Calculated properties

formula; space group; method; calculated E_g [eV]
tetragonal CrFeRu2; P4/mmm, tetragonal; DFT-HSE06; 0.00
orthorhombic Na(ClO2)F2; Cmcm, orthorhombic; DFT-HSE06; 4.98